| Compound | System | Theory | Remark | Log10 of the forward rate constant in s⁻¹ (200 °C) | Log10 of the forward rate constant in s⁻¹ (300 °C) | Log10 of the forward rate constant in s⁻¹ (400 °C) |
|---|---|---|---|---|---|---|
| dissociation of adsorbed Ni(CH$_2$CHCH$_2$)$_2$ into Ni(CH$_2$CHCH$_2$)(CH$_2$CCH$_2$)* and H* on Si-terminated NiSi$_2$(111) bearing 5.2 CH$_2$CHCH$_2$ per nm² | periodic surface cell of 1.15 square nanometres | harmonic transition-state theory on r2SCAN+rVV10//rev-vdW-DF2 | the same calculation in rev-vdW-DF2 missed its lab check on clean surfaces' barriers; the surface itself rearranges; it may split as it lands; the layer has a lower arrangement that the search missed; the search may have missed a lower arrangement of the layer; may be too fast, as any rise to the separated fragments isn't counted | -12.6 | -8.4 | -5.5 |